Computed values

At the r²SCAN level, PaPt3 intermetallic [No. 194] shows a single-crystal elastic constant C11 of 357 GPa, a single-crystal elastic constant C12 of 188 GPa, a single-crystal elastic constant C13 of 153 GPa, a single-crystal elastic constant C33 of 291 GPa and a single-crystal elastic constant C44 of 38.3 GPa.

At the r²SCAN+rVV10 level, AlTeS3 [P21/c] shows a single-crystal elastic constant C44 of 15.7 GPa, a single-crystal elastic constant C55 of 14.8 GPa, a single-crystal elastic constant C66 of 10.5 GPa, a single-crystal elastic constant C15 of -2.0 GPa, a single-crystal elastic constant C25 of 8.5 GPa and a single-crystal elastic constant C35 of -6.0 GPa.

According to r²SCAN, La21Mn8C12Bi7 [No. 225] has a single-crystal elastic constant C11 of 105 GPa, a single-crystal elastic constant C12 of 29.7 GPa and a single-crystal elastic constant C44 of 40.2 GPa.

According to r²SCAN, the manganese zinc germanide Mn2Zn6Ge [No. 12] has a single-crystal elastic constant C11 of 145 GPa, a single-crystal elastic constant C12 of 65.1 GPa, a single-crystal elastic constant C13 of 64.0 GPa, a single-crystal elastic constant C22 of 136 GPa, a single-crystal elastic constant C23 of 55.3 GPa and a single-crystal elastic constant C33 of 134 GPa.

According to r²SCAN, CaAu8In2 intermetallic [No. 12] has a single-crystal elastic constant C46 of -3.1 GPa.

At the r²SCAN level, CuAl intermetallic [No. 62] shows a single-crystal elastic constant C44 of 88.5 GPa, a single-crystal elastic constant C55 of 59.3 GPa and a single-crystal elastic constant C66 of 77.0 GPa.

At the r²SCAN level, ordered PbZr0.75Ti0.25O3 [No. 8] shows a single-crystal elastic constant C46 of 15.5 GPa.

According to r²SCAN+rVV10, Y4IrTe3 [Cmmm] has a single-crystal elastic constant C44 of 24.7 GPa, a single-crystal elastic constant C55 of 57.8 GPa and a single-crystal elastic constant C66 of 26.0 GPa.